DFT results

orthorhombic intermetallic UMoCo2 (space group P222_1) by r2SCAN => Fermi velocity vF 1.26 10⁵ m/s
orthorhombic intermetallic PaUCo2 (space group P222_1) by r2SCAN => Fermi velocity vF 1.82 10⁵ m/s
orthorhombic GeLuNiSi2 (space group Cmmm) by r2SCAN => Fermi velocity vF 7.39 10⁵ m/s
Zr2Rh (space group P6222) by r2SCAN => Fermi velocity vF 1.57 10⁵ m/s
orthorhombic intermetallic Th3Tc3Ga8 (space group Immm) by r2SCAN => Fermi velocity vF 2.74 10⁵ m/s
orthorhombic intermetallic Y3Zn11 (space group Immm) by r2SCAN => Fermi velocity vF 5.29 10⁵ m/s
orthorhombic yttrium gallium germanide Y5GaGe2 (space group Cmcm) by r2SCAN => Fermi velocity vF 1.42 10⁵ m/s
tetragonal intermetallic Ti2In5 (space group P4/mbm) by r2SCAN => Fermi velocity vF 3.38 10⁵ m/s
rhombohedral intermetallic Th6Pd5Au3 (space group R3) by r2SCAN => Fermi velocity vF 2.10 10⁵ m/s
C15 TaV2 (space group Fd-3m) by r2SCAN => Fermi velocity vF 1.77 10⁵ m/s
Ca2LaPd2 (space group R-3) by r2SCAN => Fermi velocity vF 2.37 10⁵ m/s
orthorhombic intermetallic CaPtCd (space group Pnma) by r2SCAN => Fermi velocity vF 6.84 10⁵ m/s